{"formula": "TiMnAu", "sg": "P4/nmm", "xc": "r2SCAN meta-GGA", "largest atomic magnetic moment [μ_B]": 3.95, "volume magnetization μ_0M [T]": 0.00, "abs(P(E_F)) [%]": 0.0, "E(lowest non-FM order) − E(FM) [meV per magnetic atom]": -275.3}
{"formula": "Lu2SbS3I3", "sg": "P21/m", "xc": "r²SCAN+D4", "cell volume per atom [Å³ per atom]": 34}
{"formula": "VRh3", "sg": "Pm-3m", "xc": "r2SCAN meta-GGA", "elastic shear modulus [GPa]": 170.5, "Young's modulus E [GPa]": 425}
{"formula": "Cr2SeSI2", "sg": "Imm2", "xc": "r²SCAN+rVV10", "magnetic moment [μB per atom]": 1.0}
{"formula": "Ca3RhO6", "sg": "P21/c", "xc": "r2SCAN meta-GGA", "magnetic moment [μB per atom]": 0.0}
{"formula": "NaYb3TaO6", "sg": "R-3c", "case": "no spin", "xc": "r²SCANh", "cell volume per atom [Å³ per atom]": 13}
{"formula": "RuOs4Ir4", "sg": "I4/mmm", "xc": "DFT (PBE)", "elastic shear modulus [GPa]": 246, "Young's modulus E [GPa]": 602}
{"formula": "Ti10Al9", "sg": "I4/mmm", "xc": "r2SCAN meta-GGA", "formation enthalpy [eV atom⁻¹]": -0.4}
{"formula": "Ti3B5C", "sg": "P-62m", "xc": "r2SCAN meta-GGA", "magnetic moment [μB per atom]": 0.0}
{"formula": "Ba2SrY4O9", "sg": "R3c", "xc": "HSE06 hybrid DFT", "theoretical electronic band gap [eV]": 5.4}
{"formula": "Ca2BC2N2(CN)", "sg": "P1", "xc": "r²SCAN+rVV10", "magnetic moment [μB per atom]": 0.0}
{"formula": "VCl3", "sg": "P63/mcm", "case": "double counting: following, kelvin: 600", "xc": "PBEsol+DMFT at 600 K", "share of the density of states projected onto magnetic ions at the poorer edge of that gap [%]": 0.0}